First-principles data

Ge1−xSnx (x = 0.256) in Fd-3m, #227, randomly substituted solid solution
functional: r2SCAN
mixing energy: 46.9 meV/atom
interaction parameter: 0.246 eV per shared site
density: 5.44 g/cm³
volume above Vegard's law: 0.4 %